formula & system & functional & remark & result \\
\hline
Si DB backed by three Si atoms near the Si(001)/SiO$_{2}$ interface, interface model 3 & 0.8 Å into the Si from interface 2, total charge +1, reaction: Si-H + H on an anion → bare Si + H2 & HISS & one path at one site in one model; the H2 is bound to the site; the same calculation in HSE06 missed its lab check & transition state (TS) energy with the noninteracting neutral dangling bond, H$_{2}$ gas molecule and Si valence-band-edge hole as the reference 0.26 eV; final-state energy relative to the isolated neutral dangling bond, gas-phase H$_{2}$ and a hole at the Si VBM -0.05 eV \\
ruthenium thermal ALD on Ru(0001), metal precursor Ru(C5H4C2H5)2, co-reactant NH$_{3}$ & doses: 10 Pa for 2 s then 100 Pa for 10 s, with 5 s purges & a mean-field microkinetic model on optB88-vdW//rev-vdW-DF2 (worse than guessing on published processes) & this model missed its lab check; the model has no sink for the precursor's carbon, so any that stays limits growth; self-limited growth, with solid C favoured & net per-cycle Ru growth at 400 °C 0.64 atoms/nm² \\
one Ir atom on an unsupported 1H-MoS$_{2}$ monolayer in which a single Mo is replaced with Nb & - & RPBE on r2SCAN+rVV10 geometries & not checked against measurements; assumes that the spin changes freely & through-plane migration barrier across the sheet from the landing site 3.42 eV \\
the aqueous conversion of [Sc(NO3)(H2O)5]²⁺ (pentagonal bipyramidal, singlet, ligand bound by 2 O) to [Sc(NO3)(H2O)6]²⁺ (dodecahedral, singlet, ligand bound by 2 O) & balanced by liquid water; ligand, in any protonation state: nitrate & ωB97M-V/SMD//B3LYP-D4 with 12 explicit outer waters and a learned potential's vibrations & not checked against measurements; unsure by about 10 kJ/mol; a species may have a lower form & standard Gibbs free energy change at 25 °C 7.0 kJ/mol \\